DFT results

When Sn2Ge3SiN8 [Imm2] is calculated with B1WC, the computed maximum gap around the Fermi energy is 2.187 eV and the computed HOMO-LUMO gap is 2.187 eV.